First-principles data

compound	system	theory	remark	result
sublimation Ga2(C7H16NO2)2(Me)4(s) → Ga2(C7H16NO2)2(Me)4(g) (C7H16NO2 has SMILES COCCNCC(C)(C)[O-])	molecular crystal, sp. gr. P-1, Z(primitive) = 2, assumed isotypic with the Al analogue	r2SCAN-D4//rev-vdW-DF2	the same calculation in rev-vdW-DF2 missed its lab check on differences between like compounds	static sublimation energy without vibrational contributions 136.1 kJ/mol; enthalpy of sublimation at 298 K, estimated as the static sublimation energy minus 2RT 131.2 kJ/mol; ΔE<sub>disp</sub> (D4 part of the static sublimation energy) 91.3 kJ/mol
sublimation Zr2(C7H17N2O)2(OiPr)6(s) → Zr2(C7H17N2O)2(OiPr)6(g) (C7H17N2O has SMILES CN(C)CC([O-])CN(C)C)	molecular crystal, sp. gr. C2/c, Z<sub>prim</sub> = 4, one ordered configuration of the disordered crystal	rev-vdW-DF2	this method missed its lab check on differences between like compounds; this functional's sublimation energies depend on the pseudopotentials	static sublimation energy without vibrational contributions 188.6 kJ/mol; enthalpy of sublimation at 298 K, estimated as the static sublimation energy minus 2RT 183.7 kJ/mol; crystal dissociation energy into unrelaxed monomers 195.4 kJ/mol; negative of the monomer deformation energy in the crystal (−E<sub>def</sub>) -6.8 kJ/mol